Simulation summary

- CuMn2InS4 (space group I-42m, No. 121), using the CuMn2InSe4 cell parameters: TASK largest on-site spin moment 4.495 μ_B
- vanadium monoselenide (space group P63/mmc, No. 194), uniaxially strained by +1% along [0001]: HSE06 (remark: not the ground state) largest on-site spin moment 2.740 μ_B, energy difference ΔE with respect to the unstrained lattice 0.739 meV atom⁻¹, σ (uniaxial, tension positive) 1.217 GPa
- Sr2LaFeO6 (space group Fm-3m, No. 225): vdW-DF-cx (remark: not the ground state) largest on-site spin moment 2.428 μ_B
- beta-cobalt pyroarsenate, P = 15 GPa: mBJ largest on-site spin moment 2.806 μ_B
- Sc3VO4Br4 (space group Fmm2), at 1.5 GPa: rVV10 largest on-site spin moment 1.583 μ_B
- NiVF6 (space group R-3, No. 148): HSE06 (remark: not the ground state) largest on-site spin moment 1.803 μ_B
- Fr2Mn2BrCl5 (space group Amm2), +1.6% uniaxial strain along [100]: AM05+U (remark: not the ground state) largest on-site spin moment 4.614 μ_B
- LiFeF6 (space group P312, No. 149), using the LiRuF6 cell parameters: BLYP largest on-site spin moment 2.146 μ_B